Y2PtAg [Pmc21] by r2SCAN meta-GGA → net spin moment 0.00 μB/atom